DFT results

| Crystal | Symmetry | Case | Functional | Remark | Result |
|---|---|---|---|---|---|
| zinc telluride | No. 216 | Mg_Zn defect, neutral | r²SCAN + T-matrix and Boltzmann transport | this method missed its lab check; the change in the bonds probably reaches beyond the atoms calculated | lattice heat conductivity for 1 × 10¹⁷ defects per cubic centimetre at 300 K 18.1 W/mK; lattice thermal conductivity at 300 K for a defect concentration of 1 × 10¹⁸ cm⁻³ 18.1 W/mK; κ_L at 300 K with 1 × 10¹⁹ defects/cm³ 17.9 W/mK; phononic thermal conductivity at 300 K with 1 × 10²⁰ defects per cubic centimeter 16.3 W/mK; lattice part of the thermal conductivity at 300 K with 1 × 10²¹ defects per cm³ 9.82 W/mK |
| bixbyite In2O3 | Ia-3 | B on In's site, C2-symmetric In site, charge +2, B relaxed off the site, no free-carrier scattering | PBEsol (partly with r²SCAN force constants) + T-matrix and Boltzmann transport | the same calculation in r2SCAN missed its lab check on dopants that give free carriers; the defect's scattering is probably a little low | lattice heat conductivity for 1 × 10¹⁷ defects per cubic centimetre at 300 K 12.8 W/mK; lattice thermal conductivity at 300 K for a defect concentration of 1 × 10¹⁸ cm⁻³ 12.7 W/mK; κ_L at 300 K with 1 × 10¹⁹ defects/cm³ 12.1 W/mK; phononic thermal conductivity at 300 K with 1 × 10²⁰ defects per cubic centimeter 9.24 W/mK |
| β-Si3N4 | P63/m | C on N's site, 2c (on the threefold axis) N site, charge +1, C relaxed off the site, no free-carrier scattering, 1e20 defects/cm³, averaged over directions | PBEsol (partly with r²SCAN force constants) + T-matrix and Boltzmann transport | the same calculation in r2SCAN missed its lab check on dopants that give free carriers; the defect's scattering is probably a little low; this method makes the pure crystal's conductivity far too high | LTC at 300 K with the defect modelled solely by changes in interatomic force constants 112 W/mK |
| 4H-SiC | P63mc | Er on Si's site, 4H polytype, quasi-cubic (k) Si site, charge +1, 2 unpaired electrons, no free-carrier scattering, 1e20 defects/cm³, averaged over directions | PBEsol (partly with r²SCAN force constants) + T-matrix and Boltzmann transport | the same calculation in r2SCAN missed its lab check on dopants that give free carriers; the defect's scattering is probably a little low; leaves out scattering by the defect's spin or reorientation; rough, as its electronic state depends on the k-points; sensitive to a small gap between the defect's levels | LTC at 300 K with the defect modelled solely by changes in interatomic force constants 160 W/mK |
| ZnInGaO4 | R3m | Sb on Ga's site, ordered model, charge +2, no free-carrier scattering, 1e20 defects/cm³ | r²SCAN + T-matrix and Boltzmann transport | this method missed its lab check on dopants that give free carriers; the defect's scattering is probably a little low; the real, disordered material conducts heat much less well | lattice thermal conductivity along the c axis at 300 K 16.1 W/mK |
| wurtzite aluminium nitride | - | Ti_Al defect, charge -1, 2 unpaired electrons, no free-carrier scattering, 1e20 defects/cm³ | r²SCAN + T-matrix and Boltzmann transport | this method missed its lab check on dopants that give free carriers; the defect's scattering is probably a little low; leaves out scattering by the defect's spin or reorientation | 300 K lattice thermal conductivity k_⊥c 160 W/mK; lattice thermal conductivity along the c axis at 300 K 149 W/mK |
| wurtzite GaN | P63mc | interstitial F, charge +1, no free-carrier scattering, averaged over directions | r²SCAN + T-matrix and Boltzmann transport | this method missed its lab check on dopants that give free carriers; the defect's scattering is probably a little low; rough, as an atom is too loosely held to be harmonic; its structure depends on the supercell's size | lattice heat conductivity for 1 × 10¹⁷ defects per cubic centimetre at 300 K 240 W/mK; lattice thermal conductivity at 300 K for a defect concentration of 1 × 10¹⁸ cm⁻³ 235 W/mK; κ_L at 300 K with 1 × 10¹⁹ defects/cm³ 201 W/mK; phononic thermal conductivity at 300 K with 1 × 10²⁰ defects per cubic centimeter 104 W/mK; lattice part of the thermal conductivity at 300 K with 1 × 10²¹ defects per cm³ 29.8 W/mK |
| c-boron nitride | - | Fe_i defect, charge -1, 1 unpaired electron, no free-carrier scattering | PBEsol (partly with r²SCAN force constants) + T-matrix and Boltzmann transport | the same calculation in r2SCAN missed its lab check on dopants that give free carriers; the defect's scattering is probably a little low; leaves out scattering by the defect's spin or reorientation; may not be converged in the phonon mesh; from a small supercell, whose images affect the defect strongly; sensitive to a small gap between the defect's levels | lattice heat conductivity for 1 × 10¹⁷ defects per cubic centimetre at 300 K 864 W/mK; lattice thermal conductivity at 300 K for a defect concentration of 1 × 10¹⁸ cm⁻³ 818 W/mK; κ_L at 300 K with 1 × 10¹⁹ defects/cm³ 580 W/mK; phononic thermal conductivity at 300 K with 1 × 10²⁰ defects per cubic centimeter 212 W/mK |
| α-aluminium oxide | No. 167 | P_i defect, charge -1, no free-carrier scattering, 1e20 defects/cm³, averaged over directions | PBEsol (partly with r²SCAN force constants) + T-matrix and Boltzmann transport | the same calculation in r2SCAN missed its lab check on dopants that give free carriers; the defect's scattering is probably a little low | phonon thermal conductivity at 300 K with mean free paths limited to 20 nm by boundary scattering 9.15 W/mK; phonon thermal conductivity at 300 K with mean free paths limited to 100 nm by boundary scattering 13.3 W/mK; phonon thermal conductivity at 300 K with mean free paths limited to 1000 nm by boundary scattering 19.0 W/mK |
| zinc-blende indium(III) arsenide | - | Cd_In defect, charge -1, no free-carrier scattering, 1e20 defects/cm³ | PBEsol (partly with r²SCAN force constants) + T-matrix and Boltzmann transport | the same calculation in r2SCAN missed its lab check on dopants that give free carriers; the host's gap nearly or wholly closes in this functional | lattice thermal conductivity κ_L at 300 K in the mass-only approximation for defect scattering 20.8 W/mK |
| diamond (carbon) | - | Te_C defect, charge +1, 1 unpaired electron, no free-carrier scattering | PBEsol (partly with r²SCAN force constants) + T-matrix and Boltzmann transport | the same calculation in r2SCAN missed its lab check on dopants that give free carriers; leaves out scattering by the defect's spin or reorientation; from a small supercell, whose images affect the defect strongly | lattice heat conductivity for 1 × 10¹⁷ defects per cubic centimetre at 300 K 2270 W/mK; lattice thermal conductivity at 300 K for a defect concentration of 1 × 10¹⁸ cm⁻³ 2020 W/mK; κ_L at 300 K with 1 × 10¹⁹ defects/cm³ 1190 W/mK; phononic thermal conductivity at 300 K with 1 × 10²⁰ defects per cubic centimeter 327 W/mK |
| wurtzite ZnO | P63mc | Ce on Zn's site, charge +2, no free-carrier scattering, averaged over directions | PBEsol (partly with r²SCAN force constants) + T-matrix and Boltzmann transport | the same calculation in r2SCAN missed its lab check on dopants that give free carriers; the defect's scattering is probably a little low | lattice heat conductivity for 1 × 10¹⁷ defects per cubic centimetre at 300 K 46.2 W/mK; lattice thermal conductivity at 300 K for a defect concentration of 1 × 10¹⁸ cm⁻³ 45.1 W/mK; κ_L at 300 K with 1 × 10¹⁹ defects/cm³ 38.3 W/mK; phononic thermal conductivity at 300 K with 1 × 10²⁰ defects per cubic centimeter 21.8 W/mK; lattice part of the thermal conductivity at 300 K with 1 × 10²¹ defects per cm³ 7.30 W/mK |
| zinc-blende BP | F-43m | interstitial As, charge +1, no free-carrier scattering, 1e20 defects/cm³ | PBEsol (partly with r²SCAN force constants) + T-matrix and Boltzmann transport | the same calculation in r2SCAN missed its lab check on dopants that give free carriers; from a small supercell, whose images affect the defect strongly | lattice thermal conductivity κ_L at 300 K with the defect modeled as a massless force-constant perturbation 158 W/mK |
| AlSb | F-43m | vacancy on Sb's site, charge +1, no free-carrier scattering | PBEsol (partly with r²SCAN force constants) + T-matrix and Boltzmann transport | the same calculation in r2SCAN missed its lab check on dopants that give free carriers; the defect's scattering is probably a little low; a lower structure may have been missed; this charge state may not be the stable one; rough, as an atom is too loosely held to be harmonic | lattice heat conductivity for 1 × 10¹⁷ defects per cubic centimetre at 300 K 40.3 W/mK; lattice thermal conductivity at 300 K for a defect concentration of 1 × 10¹⁸ cm⁻³ 37.2 W/mK; κ_L at 300 K with 1 × 10¹⁹ defects/cm³ 25.2 W/mK; phononic thermal conductivity at 300 K with 1 × 10²⁰ defects per cubic centimeter 10.4 W/mK |
| beta-gallia | No. 12 | Cd_Ga defect, octahedral Ga site, charge -1, no free-carrier scattering, 1e20 defects/cm³, axes b < c < a | HSE06 (partly with r²SCAN force constants) + T-matrix and Boltzmann transport | the same calculation in r2SCAN missed its lab check on dopants that give free carriers; the defect's scattering is probably a little low | κ_L along a at 300 K 10.5 W/mK; b-axis lattice thermal conductivity κ_lat at 300 K 16.6 W/mK; lattice contribution to the thermal conductivity normal to both the a and b axes at 300 K 13.9 W/mK |
| tetragonal rutile stannic oxide | - | Al_Sn defect, neutral, 1 unpaired electron, averaged over directions | HSE06 (partly with r²SCAN force constants) + T-matrix and Boltzmann transport | the same calculation in r2SCAN missed its lab check; leaves out scattering by the defect's spin or reorientation | lattice heat conductivity for 1 × 10¹⁷ defects per cubic centimetre at 300 K 47.7 W/mK; lattice thermal conductivity at 300 K for a defect concentration of 1 × 10¹⁸ cm⁻³ 47.5 W/mK; κ_L at 300 K with 1 × 10¹⁹ defects/cm³ 45.3 W/mK; phononic thermal conductivity at 300 K with 1 × 10²⁰ defects per cubic centimeter 33.2 W/mK; lattice part of the thermal conductivity at 300 K with 1 × 10²¹ defects per cm³ 13.8 W/mK |
| monoclinic hafnium dioxide | - | Co_Hf defect, charge -2, 3 unpaired electrons, no free-carrier scattering, 1e20 defects/cm³, averaged over directions | HSE06 (partly with r²SCAN force constants) + T-matrix and Boltzmann transport | the same calculation in r2SCAN missed its lab check on dopants that give free carriers; the defect's scattering is probably a little low; leaves out scattering by the defect's spin or reorientation; the host's anharmonic force constants fit less well than usual | LTC at 300 K with the defect modelled solely by changes in interatomic force constants 10.3 W/mK |
| zinc-blende GaAs | F-43m | interstitial Cr, charge +1, 5 unpaired electrons, no free-carrier scattering | r²SCAN + T-matrix and Boltzmann transport | this method missed its lab check on dopants that give free carriers; the defect's scattering is probably a little low; leaves out scattering by the defect's spin or reorientation | lattice heat conductivity for 1 × 10¹⁷ defects per cubic centimetre at 300 K 42.5 W/mK; lattice thermal conductivity at 300 K for a defect concentration of 1 × 10¹⁸ cm⁻³ 42.1 W/mK; κ_L at 300 K with 1 × 10¹⁹ defects/cm³ 38.4 W/mK; phononic thermal conductivity at 300 K with 1 × 10²⁰ defects per cubic centimeter 25.0 W/mK; lattice part of the thermal conductivity at 300 K with 1 × 10²¹ defects per cm³ 10.6 W/mK |
| rock-salt magnesia | - | P_i defect, charge -1, no free-carrier scattering, 1e20 defects/cm³ | PBEsol (partly with r²SCAN force constants) + T-matrix and Boltzmann transport | the same calculation in r2SCAN missed its lab check on dopants that give free carriers; the defect's scattering is probably a little low | phonon thermal conductivity at 300 K with mean free paths limited to 20 nm by boundary scattering 13.5 W/mK; phonon thermal conductivity at 300 K with mean free paths limited to 100 nm by boundary scattering 19.0 W/mK; phonon thermal conductivity at 300 K with mean free paths limited to 1000 nm by boundary scattering 24.5 W/mK |